Computed values

Crystal; Symmetry; Functional; Result
rhombohedral K3Pr3ZrS8; R-3m; r²SCAN+rVV10 shifted to the HSE06 gap; "ordinary-ray index of refraction at a wavelength of 589 nm 2.45; refractive index nc at 589 nm 2.21"
stillwellite-type PbBPO5; -; r²SCAN shifted to the HSE06 gap; "ordinary-ray index of refraction at a wavelength of 589 nm 1.85; refractive index nc at 589 nm 1.88"
rhombohedral Sn2(SO4)3; R-3; r²SCAN shifted to the HSE06 gap; "ordinary-ray index of refraction at a wavelength of 589 nm 1.69; refractive index nc at 589 nm 1.70"
triclinic Ca2B8O15; P-1; r²SCAN shifted to the HSE06 gap; "RI at 589 nm (21° from the c axis) 1.58; index of refraction at 20° to the b-axis for a wavelength of 589 nm 1.61; index of refraction at 589 nm along a principal axis tilted 36° from a 1.72"
triclinic Ba3(PSe4)(PO4); P-1; r²SCAN shifted to the HSE06 gap; "refractive index along a* (λ = 589 nm) 2.17; refractive index nc at 589 nm 2.25; principal refractive index at 589 nm approximately along b* 2.30"
C12H17NO3; P-1; r²SCAN+rVV10 shifted to the HSE06 gap; "index of refraction at 42° to the b-axis for a wavelength of 589 nm 1.58; index of refraction at 589 nm along a principal axis tilted 35° from a 1.63; RI at 589 nm (35° from the c axis) 1.70"
monoclinic Mn2TiS4; C2/m; r²SCAN shifted to the HSE06 gap; "index of refraction at 589 nm along a principal axis tilted 45° from a 2.46; RI at 589 nm (18° from the c axis) 2.28; refractive index nb at 589 nm 3.20"
Mn2Sb2O7; P3121; r²SCAN+U shifted to the HSE06 gap; "ordinary-ray index of refraction at a wavelength of 589 nm 1.98; refractive index nc at 589 nm 1.99"